First-principles data

With ωB97X-D3(BJ), we obtain for the gas-phase oxidative addition Rh(CH2CHCH2)(CO) + HBr → RhH(CH2CHCH2)Br(CO) an atomic charge of Rh in the first reactant from Hirshfeld population analysis of 0.19 e, a R_Br–H (reacting bond in reactant 2) of 1.42 angstrom, a Mayer bond order (MBO) of the reactive Br–H bond in the second reactant of 0.99 and a Hirshfeld charge at the Br center of the second reactant of -0.10 e.